First-principles data

Compound  Functional  Remark  n-type Schottky barrier [eV]  p-type Schottky barrier [eV]
BeTe (110) covered by Pt2Ge  r2SCAN with HSE06 band edges  this method failed a lab check: a barrier's change between two contacts on one III–V crystal; this method failed a lab check: a barrier's change between two nitrides or other such compounds on Si or Ge  1.75  0.659
HfC (100) [Fm-3m]/RuIn3 (100) [P42/mnm]  r2SCAN+rVV10 with HSE06 band edges  this method failed a lab check: a barrier's change between two metals on one substrate  0.257  0.303
TbMg (110) [Pm-3m]/ZnF2 (110) [P42/mnm]  r2SCAN+rVV10 with HSE06 band edges  this method failed a lab check: a barrier's change between two metals on one substrate; 4f levels left out  0.435  5.72
LaZn (111) [Pm-3m]/C (111) [Fd-3m], lattice match 3  r2SCAN+rVV10 with HSE06 band edges  this method failed a lab check: a barrier's change between two metals on one substrate  3.90  1.40